* detachment of the C(CHCH₃)CHCHCHCH ring from Ir(cyclo[C(CHCH₃)CHCHCHCH])* on Ir(211), with both the ring and Ir remaining adsorbed: optB88-vdW//rev-vdW-DF2 (remark: the same calculation in rev-vdW-DF2 missed its lab check; the saddle has no imaginary mode on a rigid slab) activation barrier relative to the adsorbed reactant 0.93 eV
* bare C54-TiSi2(001), C atom (bonded to 2 H, C and Al, and to Ti of the surface) of intact adsorbed AlEt3, coverage 0.64 per nm²: r2SCAN ΔSCF on r2SCAN+rVV10 geometries (remark: not checked against measurements; the thin slab distorts; the surface is metastable, as it has a lower form) core-level C 1s binding-energy shift (relative to C bonded to 2 H, C and Al in gaseous AlEt3, after adding the adsorbate-free surface's work function) -1.53 eV, initial-state part of the C 1s shift (relative to C bonded to 2 H, C and Al in gaseous AlEt3, after adding the adsorbate-free surface's work function) 0.98 eV, final-state (screening) part of the C 1s shift (relative to C bonded to 2 H, C and Al in gaseous AlEt3, after adding the adsorbate-free surface's work function) -2.51 eV
* amorphous InGaZnO₄ (a-InGaZnO₄), O atom (bonded to 2 In and 1 Ga; 2.39 Å from the defect) at an O vacancy holding one H (charge -1; as H on metal; the missing O was bonded to 2 Ga and 1 Zn; nearest metals Zn at 1.6 Å, Ga at 1.8 Å, Ga at 1.9 Å, Zn at 3.2 Å and In at 3.3 Å): DFT (r2SCAN) (remark: such values missed their lab check; a learned potential made the glass; it may ionize in a larger cell; metals trap two of the electrons, and in HSE06 such forms are almost never as stable as charge +1) ¹⁷O C_Q 6.28 MHz, EFG asymmetry parameter η 0.07
* P replacing Mo at the (112)[1-10] STGB in C11b MoSi₂, A = 0.82 nm² per solute: DFT (PBEsol) (remark: not checked against measurements) Rice-Wang strengthening energy per solute atom (positive = strengthening, negative = embrittling), solute in its most stable site on either fracture surface -2.03 eV
* amorphous Si₃N₄, surface groups: 4.3 NH₂/nm² + 4.3 NH/nm², reaction [C6H5S]* + MoCl5 → Cl* + [C6H5S]MoCl4 at a full inhibitor layer of benzenethiol (bound by PhSH + NH2* → C6H5S* + NH3; 3.4 per nm²), less one molecule per cell,, A = 1.16 nm², P = 10 Pa: transition-state theory on optB88-vdW//r2SCAN+rVV10 (remark: not checked against measurements; from a constrained structure, not a true saddle; its edge-sharing tetrahedra may be unusually reactive; one patch of a glass that a learned potential made; the slab has a lower form; with estimated vibrations) decadic logarithm of the rate coefficient in s⁻¹ for reaction out of the adsorbed state at 400 °C -3.2
* otherwise clean Si(001)-2×1, reaction F* + H* → HF(g) (recombinative desorption) at the two atoms of one dimer (Si-F and Ge-H), computational cell spanning 2.36 nm^2: transition-state theory on HSE06-D3(BJ)//r2SCAN+rVV10 (remark: r2SCAN+rVV10 missed its lab check on barriers; the products lie above the transition state) log₁₀ k at 400 °C (barrier crossing, k in s⁻¹) -4.3, log₁₀ k at 600 °C (barrier crossing, k in s⁻¹) -0.3, log₁₀ k at 800 °C (barrier crossing, k in s⁻¹) 2.2, log₁₀ k at 1000 °C (barrier crossing, k in s⁻¹) 4.0
* orthorhombic SiP [Cmc21]: optB88-vdW//rev-vdW-DF2 (remark: not checked against measurements) harmonic Gibbs free energy of formation at 200 °C from solid Si and black phosphorus -0.149 eV per atom, harmonic Gibbs free energy of formation at 300 °C from solid Si and black phosphorus -0.148 eV per atom, harmonic Gibbs free energy of formation at 400 °C from solid Si and black phosphorus -0.147 eV per atom
* reaction Mo(PhEt)2* → Mo(cyclo[C(CHCH3)CHCHCHCHCH])(PhEt)* + H* on Mo(110) precovered with 9.1 NH per nm², 1.75 nm² cell, PhEt: ethylbenzene: RPBE//rev-vdW-DF2 (remark: the program warned about an electronic state; the layer rearranges into a higher form than its reference, and a lower one may exist; the reactant is unbound in this method, so this means little) activation barrier relative to the adsorbed reactant 2.23 eV
* SiH₂Cl₂ on clean monoclinic ZrO₂(-111), coverage 0.75 per nm², reacted: split into SiH2Cl (on O and Zr) and Cl (on Zr), 1 Si-Cl bond opened: rev-vdW-DF2//r2SCAN+rVV10 (remark: not checked against measurements; other products may be lower) energy change on reactive adsorption of the gas-phase molecule (negative if exothermic) -2.35 eV
* 3C-SiC [F-43m, cubic], B at an interstitial site (Bᵢ), defect charge +1, concentration 1e20 cm⁻³, carrier-phonon scattering not included: HSE06 (partly with r2SCAN force constants) + T-matrix and Boltzmann transport (remark: the same calculation in r2SCAN missed its lab check on dopants that give free carriers; the defect's scattering is probably a little low; from a small supercell, whose images affect the defect strongly) mean phonon scattering rate at 2 THz due solely to defect-induced IFC changes 0.076 ns⁻¹, mean phonon scattering rate at 3 THz due solely to defect-induced IFC changes 0.44 ns⁻¹, mean phonon scattering rate at 4 THz due solely to defect-induced IFC changes 1.7 ns⁻¹, mean phonon scattering rate at 6 THz due solely to defect-induced IFC changes 19 ns⁻¹, mean phonon scattering rate at 8 THz due solely to defect-induced IFC changes 100 ns⁻¹, mean phonon scattering rate at 12 THz due solely to defect-induced IFC changes 94 ns⁻¹
* amorphous HfO₂ with 6.7 OH groups/nm², surface O atom (bonded to Hf, and to Mo of the adsorbate; 0.8 Å below the adsorbate-free surface's top heavy atom) beside intact adsorbed MoF6, adsorption density 0.84 nm⁻²: r2SCAN ΔSCF on r2SCAN+rVV10 geometries (remark: its lab check passed, but had no case like this; one small patch, and a learned potential made the glass; partly dissociated, with a bond stretched by over 18%; a bond of the surface opens; less sure, as electrons probably drifted into a level that the hole pulls down) binding energy Eb of the oxygen 1s level with respect to the vacuum level of the surface without adsorbates (calibrated to one measured line) 536.18 eV, XPS chemical shift of O 1s from the substrate component 1.84 eV, final-state contribution to the O 1s core-level shift relative to the substrate peak 0.03 eV
* w-Al₀.₆₇Sc₀.₃₃N:Y with Y at 8.33% of cation sites, (0001) film, -3% epitaxial strain, one Al₂₈Sc₁₆Y₄N₄₈ SQS supercell: DFT (PBEsol) (remark: the same calculation in r2SCAN+rVV10 missed its lab check) kt2 (electromechanical coupling) 11.1 %
* amorphous Al2O3 with 7.2 OH per nm², reaction O-H* + Ru(EtCp)2 → O-Ru(EtCp)* + EtCpH (Ru(EtCp)2 = bis(ethylcyclopentadienyl)ruthenium) at a full inhibitor layer of bis(dimethylamino)dimethylsilane (bound by SiMe2(NMe2)2 + H* → SiC4H12N* + C2H7N; 1.8 per nm²), 1.11 nm² cell: optB88-vdW//r2SCAN+rVV10 (remark: not checked against measurements; one patch of a glass that a learned potential made; the slab has a lower form) transition-state energy relative to the separated reactants 2.30 eV, transition-state energy relative to the adsorbed state 3.25 eV, change in transition-state energy on inhibition, inhibited minus uninhibited, most favourable site on each surface 1.76 eV, energy of the adsorbed products relative to the separated reactants 1.86 eV, reaction energy including product desorption, relative to the separated reactants 2.65 eV
* cubic (B1) Al₀.₇₅Sc₀.₂₅N with 6.25% Ca on the cation sublattice and 2.08% compensating vacancies on the N sublattice, zero pressure, one Al₃₃Sc₁₂Ca₃N₄₇ SQS: HSE06 on r2SCAN+rVV10 geometries (remark: not checked against measurements) valence band edge relative to the wurtzite VBM, with levels aligned at the anions 0.92 eV, shift of the conduction band minimum from its wurtzite-phase value, referenced to the anions -0.66 eV
* amorphous Ga₂O₃ (a-Ga₂O₃), O atom (neighbours Ga at 1.87 Å (which has 4 O), Ga at 1.94 Å (4 O), Ga at 2.22 Å (6 O); H at 1.86 Å; 1.86 Å from the defect) with the most spin in its sphere at interstitial H (charge 0; as H on metal; nearest metals Ga at 1.8 Å, Ga at 2.3 Å, Ga at 2.7 Å, Ga at 3.0 Å and Ga at 3.0 Å): DFT (r2SCAN) (remark: a learned potential made the glass; this form is never the stable one in HSE06) integrated s spin density within the atom's PAW sphere 0.012 electrons, atomic p spin population (PAW sphere) 0.311 electrons
* N substituting for O in amorphous Al₂O₃ sandwiched between Mo(110) electrodes, 1.1 angstrom from the electrode's outer atomic plane at interface no. 1, bonding partners 1 Al and 3 Mo, 8.9×10¹³ per square centimetre: DFT (r2SCAN) (remark: one site in one model; not checked against measurements) E_f at the electrode's EF (N₂ and O₂ molecule references) 2.52 eV
* gas-phase reaction Hf(MeCp)2(CH3)2 + Si(OH)(NH2)3 → Hf(OSi(NH2)3)(MeCp)(CH3)2 + MeCpH, second reactant: a molecular model of a silanol on nitride; surface modeled: silicon nitride; MeCpH: 1-methylcyclopentadiene: PW6B95-D3(BJ)//ωB97X-D3(BJ) (remark: not checked against measurements; part of the path wasn't followed, so the barrier may be higher) 298 K activation enthalpy for the singlet channel measured from the separated-reactant asymptote 65.0 kJ/mol
* reaction Ir(Me-amd)(CO)2* + H* → Ir(CO)2* + HMe-amd* on Si-terminated IrSi(011) (axes b < a < c), HMe-amd: N,N'-dimethylacetamidine, Me-amd: N,N'-dimethylacetamidinate: harmonic transition-state theory on optB88-vdW//rev-vdW-DF2 (remark: the same calculation in rev-vdW-DF2 missed its lab check on barriers) 200 °C forward rate constant per site at unit coverages, log10(k/s⁻¹) 7.8, 300 °C forward rate constant per site at unit coverages, log10(k/s⁻¹) 8.6, 400 °C forward rate constant per site at unit coverages, log10(k/s⁻¹) 9.2, 300 °C reverse rate constant per site at unit coverages, log10(k/s⁻¹) 1.4
* amorphous SiO₂ with 4.1 OH/nm², band of the bend of OH bonded to Si (mixed with the Si-O stretch of OH bonded to Si; motion of the slab's own bonds; the highest in wavenumber of 4 such; one mode per cell) at the reacting site after the step O-H* + O-MoCl4* → (O)2MoCl3* + HCl (earlier: MoCl5 binds at O-H and loses Cl as HCl), slab model with a cell area of 1.5 nm²: r2SCAN+rVV10 (remark: such values missed their lab check in r2SCAN+rVV10; one small patch, and a learned potential made the glass; the product may have lower forms) harmonic frequency ω 1065 cm^-1
* adlayer of MeCp on Al/Sc-terminated Al3Sc(111), periodic surface cell of 1.16 square nanometres: rev-vdW-DF2 work function for an areal density of 0.9 adsorbates per nm² 3.98 eV, average QTAIM (Bader) charge per adsorbate at 0.9 nm⁻² -0.61 e, work function for an areal density of 1.7 adsorbates per nm² 3.81 eV, average QTAIM (Bader) charge per adsorbate at 1.7 nm⁻² -0.62 e, work function for an areal density of 2.6 adsorbates per nm² 3.74 eV, average QTAIM (Bader) charge per adsorbate at 2.6 nm⁻² -0.63 e
* Cu [Fm-3m, cubic], Al substituting for Cu at the unstable stacking fault for 1/6[11-2] slip on (111): DFT (r2SCAN) Bader charge on Al at the site closest to the fault plane 1.72 e, nearest-neighbour distance of Al at the site closest to the fault plane 2.489 angstrom, Q_Bader(Al), far from the fault 1.75 e, Al nearest-neighbour distance far from the fault plane 2.541 angstrom, V_rel (far from the fault) 2.6 Å3
* Si [Fd-3m], cleavage through a sheet of Ga on Si sites in the (111) plane, 1.95 Ga per nm² or 1 per 4 primitive cells of the plane, neutral cell, cut between atomic planes 2.36 Å apart: DFT (r2SCAN) cleavage stress σ at an opening of 2.2 Å (unrelaxed) 2.46 GPa
* polar orthorhombic ZrO₂ (space group 29) with cation-site Sc at 6.25% and compensating O vacancies on 1.56% of the O sublattice, (111) film, -2% epitaxial strain, one Zr₃₀Sc₂O₆₃ SQS supercell: DFT (r2SCAN) (remark: not checked against measurements) average clamped static dielectric constant 24.3, ε⊥ (static, normal to the film plane, fixed strain) 25.0, mean optical dielectric constant 4.99, static relative permittivity εr along the long axis a at constant strain 20.6, static dielectric constant along b at fixed strain 25.1, κ along the polar axis c (static, fixed strain) 27.4
* Ni(CH3CH(CH3)NCHCHNC(CH3)CH3)(iPr-dad) adsorbed on Al/Ni-terminated NiAl(110), iPr-dad: 1,4-diisopropyl-1,4-diazabutadiene: RPBE//rev-vdW-DF2 (remark: the same calculation in rev-vdW-DF2 missed its lab check) formation energy taking Ni(s), CH₄(g), NH₃(g) and H₂(g) as the reference states 20.88 eV